DFT results

Crystal; Symmetry; Case; Theory; Result
AlGaLa2O6; C2/m; free carriers (electrons); r2SCAN with spin–orbit coupling; "absolute Seebeck coefficient S(T = 300 K) at doping level N = 1e+18 cm⁻³ -451 μV/K; absolute Seebeck coefficient S(T = 300 K) at doping level N = 1e+19 cm⁻³ -258 μV/K; absolute Seebeck coefficient S(T = 300 K) at doping level N = 1e+20 cm⁻³ -96 μV/K; absolute Seebeck coefficient S(T = 300 K) at doping level N = 1e+21 cm⁻³ -21 μV/K"
Ag2S2SnTe; Cmc2_1; mobile holes (h⁺); HSE06 with spin–orbit coupling; "absolute Seebeck coefficient S(T = 300 K) at doping level N = 1e+18 cm⁻³ 493 μV/K; absolute Seebeck coefficient S(T = 300 K) at doping level N = 1e+19 cm⁻³ 304 μV/K; absolute Seebeck coefficient S(T = 300 K) at doping level N = 1e+20 cm⁻³ 151 μV/K; absolute Seebeck coefficient S(T = 300 K) at doping level N = 1e+21 cm⁻³ 50 μV/K"
Sr4Al6O12S; I-43m; electrons; r2SCAN with spin–orbit coupling; "absolute Seebeck coefficient S(T = 300 K) at doping level N = 1e+18 cm⁻³ -386 μV/K; absolute Seebeck coefficient S(T = 300 K) at doping level N = 1e+19 cm⁻³ -197 μV/K; absolute Seebeck coefficient S(T = 300 K) at doping level N = 1e+20 cm⁻³ -60 μV/K"
Ca2Na3O6Ta; Fddd; free carriers (electrons); r2SCAN with spin–orbit coupling; "absolute Seebeck coefficient S(T = 300 K) at doping level N = 1e+18 cm⁻³ -542 μV/K; absolute Seebeck coefficient S(T = 300 K) at doping level N = 1e+19 cm⁻³ -346 μV/K; absolute Seebeck coefficient S(T = 300 K) at doping level N = 1e+20 cm⁻³ -174 μV/K; absolute Seebeck coefficient S(T = 300 K) at doping level N = 1e+21 cm⁻³ -77 μV/K"